{"formula": "hexagonal Rb3Sb", "sg": "P63/mmc", "case": "(0001) surface, 11.1 Å film", "xc": "PET-OMAD-S (machine-learned potential)", "surface formation energy [J/m2]": 0.15}
{"formula": "Si3GeSn2", "sg": "Imm2", "case": "(100) surface, 8.2 Å film, hydrogen-capped", "xc": "PBEsol", "electron affinity χ [eV]": 3.64}
{"formula": "double perovskite Ba2ScNbO6", "sg": "Fm-3m", "case": "La substituting for Ba, 1 in 6", "xc": "LDA", "cell length a [Å]": 8.118, "mean dopant-site bond length (CN = 12) [Å]": 2.804, "atomic volume change ΔΩ/Ω_0 [%]": -1.033}
{"formula": "W2B", "sg": "I4/mcm", "case": "neutral H interstitial, 24-atom cell", "xc": "PBE", "density of electronic states g(E) within roughly 0.4 eV on either side of the Fermi level [states/eV per atom]": 0.517}
{"formula": "ordered Hf0.5Ti0.5S2", "sg": "#10", "case": "two-dimensional structure, 2 layers thick", "xc": "LDA", "electron affinity χ [eV]": 5.97}
{"formula": "TiNbO4", "sg": "Cmmm", "xc": "PBE", "volume per atom [Å³/atom]": 11.3}
{"formula": "ordered Cd0.25Zn0.75O", "sg": "#8", "xc": "PBEsol", "volume per atom [Å³/atom]": 12.8}
{"formula": "FeB-type HfSi(001) slab", "sg": "#62", "case": "10.4 Å slab", "xc": "r2SCAN", "remark": "doubtful: it includes the strain energy of another functional's geometry", "surface formation energy [J/m2]": 2.50}
{"formula": "ZrCu2Cd", "sg": "#225", "case": "Zn dopant on a Cu site, substituted fraction x = 1/16", "xc": "PET-MAD-S 1.6 (machine-learned potential)", "ΔE_sub [eV]": -0.16}
{"formula": "YScIn2N4(11-20) slab", "sg": "#166", "case": "8.3 Å slab", "xc": "HSEsol", "calculated minimum direct band gap [eV]": 0.868}
{"formula": "NbWMo", "sg": "#156", "xc": "PBE", "density of electronic states g(E) within roughly 0.2 eV on either side of the Fermi level [states/eV per atom]": 0.492, "mean magnitude of the group velocity on the Fermi surface [10⁵ m/s]": 7.649}
{"formula": "Cr5P4I4", "sg": "#156", "case": "S dopant on an I site (3-fold site), substituted fraction x = 1/8", "xc": "PBEsol", "cell length a [Å]": 7.208, "c lattice constant [Å]": 5.937, "mean dopant-site bond length (CN = 3) [Å]": 2.338, "atomic volume change ΔΩ/Ω_0 [%]": -0.936}
{"formula": "Pd5Cu2", "sg": "#12", "xc": "PBE", "volume per atom [Å³/atom]": 14.5}
{"formula": "Rh3Si2", "sg": "#164", "case": "Co dopant on a Rh site (12-fold site), substituted fraction x = 1/18", "xc": "r2SCAN+rVV10", "remark": "doubtful: it includes the strain energy of another functional's geometry", "ΔE_sub [eV]": 1.07}
{"formula": "ordered Hf0.75Zr0.25N(100) slab", "sg": "#44", "case": "6.3 Å slab", "xc": "r2SCAN", "remark": "doubtful: it includes the strain energy of another functional's geometry", "surface formation energy [J/m2]": 2.55}
{"formula": "PtSeTe", "sg": "#156", "case": "neutral antisite Se on the Pt sublattice, supercell size: 27 atoms", "xc": "r2SCAN+rVV10", "density of electronic states g(E) within roughly 0.4 eV on either side of the Fermi level [states/eV per atom]": 0.341}
{"formula": "BaSrTi2O6", "sg": "Amm2", "xc": "PBEsol+U", "volume per atom [Å³/atom]": 12.2}
{"formula": "α-Ga2O3(0001) slab", "case": "9.0 Å slab", "xc": "PBE+D3", "remark": "doubtful: it includes the strain energy of another functional's geometry", "surface formation energy [J/m2]": 1.35}
{"formula": "TiSiO4", "sg": "C2", "xc": "PBEsol", "cell length a [Å]": 5.598, "b-axis lattice constant [Å]": 9.697, "c lattice constant [Å]": 9.092, "volumetric mass density [g/cm3]": 1.883, "average nearest-neighbor distance [Å]": 1.666, "β (conventional cell) [degrees]": 90.00}
{"formula": "Hf2ZrS4Te2", "sg": "#12", "case": "two-dimensional structure, 2 layers thick", "xc": "r2SCAN", "IP [eV]": 5.78}
{"formula": "α-NiS(11-20) slab", "sg": "#194", "case": "3.4 Å slab", "xc": "PBEsol", "surface formation energy [J/m2]": 0.28}
{"formula": "In2Ga2As3Sb(11-20) slab", "sg": "#160", "case": "10.6 Å slab", "xc": "r2SCAN", "electron affinity χ [eV]": 4.04}
{"formula": "Si3Ge2Sn", "sg": "P3m1", "case": "(11-20) surface, 4.1 Å film, hydrogen-capped", "xc": "RPBE", "electron affinity χ [eV]": 2.78}
{"formula": "Cd2ZnTe3", "sg": "I-4m2", "xc": "HSE06@PBE", "calculated electronic band gap [eV]": 1.38}
{"formula": "InGa2B3N3P3", "sg": "#157", "xc": "PBE", "remark": "doubtful: the gap is so narrow that the bands may be inverted", "m_h* (harmonic average over directions) [m_e]": 0.350}
{"formula": "CuZnAl4(100) slab", "sg": "#97", "case": "9.3 Å slab", "xc": "PBEsol", "vacuum work function [eV]": 4.21}
{"formula": "Ni2PSbS2", "sg": "P21", "xc": "SevenNet-l3i5 (machine-learned potential)", "formation energy per atom [eV atom⁻¹]": -0.33}
{"formula": "Sn2GeSiO8", "sg": "#10", "xc": "BLYP", "remark": "doubtful: it includes the strain energy of another functional's geometry", "formation energy per atom [eV atom⁻¹]": -1.72}
{"formula": "NbMoV8Si6", "sg": "#121", "xc": "revTPSS", "density of electronic states g(E) within roughly 0.4 eV on either side of the Fermi level [states/eV per atom]": 0.711}
{"formula": "NbVN2", "sg": "P-6", "xc": "PBEsol", "calculated electronic band gap [eV]": 0.00}
{"formula": "ordered Ta0.5Nb0.5C", "sg": "#187", "xc": "MACE-MPA-0 (machine-learned potential)", "remark": "without LO-TO splitting", "highest Γ-point phonon frequency [cm-1]": 554}
{"formula": "TaNbN", "sg": "#129", "xc": "PBEsol", "cell length a [Å]": 3.120, "c lattice constant [Å]": 7.908, "volumetric mass density [g/cm3]": 12.42, "average nearest-neighbor distance [Å]": 2.199, "shortest nearest-neighbor distance [Å]": 2.196}